Simulation summary

According to CAM-B3LYP, PdTeBr (C2/m) has a theoretical VBM–CBM gap of 3.6 eV. According to HSE06 hybrid DFT, Sc2FeVO6 (R3) (-2.4% biaxial strain in the (0001) plane) has a maximum local spin moment of 4.117 Bohr magnetons, a strain-induced change in total energy of 15.88 meV per atom and an average in-plane normal stress (+ tensile, − compressive) of -9.945 GPa. According to DFT (PBEsol), Nb2Fe3Mo (R-3m) has a N(E) within ~0.2 eV of EF of 1.286 states/eV per atom, a Hill shear modulus of 104.1 GPa, an E_VRH of 275.2 GPa, an elastic stiffness constant C11 of 411.2 GPa, an elastic stiffness constant C12 of 164.3 GPa and an elastic stiffness constant C13 of 186.8 GPa. At the PET-OMAD-S (machine-learned potential) level, zinc-blende gallium antimonide (F-43m) (-2.4% biaxial strain in the (001) plane, other dimensions held) shows a strain-induced change in total energy of 11.71 meV per atom and an average in-plane normal stress (+ tensile, − compressive) of -2.896 GPa. At the r2SCAN meta-GGA level, NbSi (Cmmm) shows a S-wave velocity of the polycrystalline material of 3.641 km/s and a Debye temperature derived from elastic moduli of 483.1 K. According to HSE06 hybrid DFT, Ba2MnP2O8 (C2/m) has a magnetic moment per atom of 0.4 μ_B/atom. At the HSE06 hybrid DFT level, ordered Si0.5Ge0.5C (P3m1) (at 8 GPa) shows a cell parameter a of 3.109 Å, a lattice constant c of 20.38 Å, a D_calc of 4.855 g/cm3, an average nearest-neighbour interatomic distance of 1.891 Å, a min. Si–1NN distance of 1.863 Å and a longest Si–X distance (X = first-shell neighbor) of 1.895 Å. According to HSE06 hybrid DFT, Fe3SiO (Cmcm) has a magnetic moment per atom of 1.9 μ_B/atom. According to WC, KAuCl4 (P21/c) (+2.4% uniaxial strain along [010]) (remark: doubtful) has a directional harmonic mean hole mass ⟨1/mh*⟩⁻¹ of 3.044 mₑ. According to DFT (PBEsol), ZnAl4As4Te (R3m) has an average volume per atom of 24 Å^3/atom. According to DFT (PBEsol), LiBa4Nb3O12 (Im-3m) has an E_f of -3.0 eV per atom. At the PET-OMat-S (machine-learned potential) level, Nb4Sn3 (I4/mmm) shows an average volume per atom of 20 Å^3/atom.